Computed values

| crystal | system | functional | remark | length of the new Si-H bond in the product [Å] |
|---|---|---|---|---|
| (2×1)-reconstructed Si0.5Ge0.5(100) surface with each dimer atom terminated by one fluorine atom | etch step H(g) → H (on the site's neighbour Si), with the surface's Ge-Si parted (the first reaction of H• near the Si-Si back bond of (*GeF)(*Si)2SiF), near the site: one Si that starts bonded to Si at 2.35, Ge at 2.40, Ge at 2.40 and Ge at 2.40 Å, 1.22 nm² cell | r2SCAN+rVV10 | one random arrangement of the alloy | 1.51 |
| α-cristobalite SiO2(101) with 4.9 single silanols per nm² | etch step (*NH)2(*O)SiF + H(g) → (*NH)2SiHF + *O• (H• breaking the Si-O back bond, from the Si side; NH in place of two of the site's O neighbours), 1.63 nm² cell | r2SCAN+rVV10 | - | 1.48 |